Computed values

Q: What does r²SCAN give for BaLaY3Si3O13(10-11) [P63, No. 173]?
A: The surface energy per unit area is 1.25 J/m2.

Task: estimate the r²SCAN result for Hf3TiO8(1-12) [P-1, No. 2].
Answer: surface energy per unit area 1.20 J/m2

Q: What does PBEsol give for Ba2LaAs2Cl(01-13) [P-3m1, No. 164]?
A: The surface energy per unit area is 0.42 J/m2.

Q: What does r²SCAN give for Ba5Pd6(010) [Cmmm, No. 65]?
A: The surface energy per unit area is 0.33 J/m2.

Task: estimate the r2SCAN+U result for the (110) surface of Na5Mn2GaF12 [P-1].
Answer: surface energy per unit area 0.52 J/m2

Task: estimate the LDA result for U8TiMo2Ru(001) [Pmmm, No. 47].
Answer: surface energy per unit area 2.54 J/m2

Q: What does r²SCAN give for Y2CS(10-14) [R-3m, No. 166]?
A: The surface energy per unit area is 0.90 J/m2.

Task: estimate the r²SCAN result for CaMg3Cu20CdZn15(01-12) [R3m, No. 160].
Answer: surface energy per unit area 1.17 J/m2

Task: estimate the r²SCAN result for MgCu5Cd4(210) [P4/m, No. 83].
Answer: surface energy per unit area 1.10 J/m2

Q: What does r²SCAN give for LiSrPO4(11-20) [P63, No. 173]?
A: The surface energy per unit area is 0.96 J/m2.

Task: estimate the r²SCAN result for HfZrRu2(100) [Fm-3m, No. 225].
Answer: surface energy per unit area 2.54 J/m2

Q: What does r²SCAN give for Cs2NaP3O6S3(110) [P213, No. 198]?
A: The surface energy per unit area is 0.13 J/m2.